Computed values

* monoclinic ordered Mg0.75Zn0.25S0.5Te0.5 in C2: MACE-MPA-0 (machine-learned potential) V/N 27 Å³ per atom
* Pb4CdS5 in R-3m: GW (G₀W₀@PBE) calculated direct band gap 0.760 eV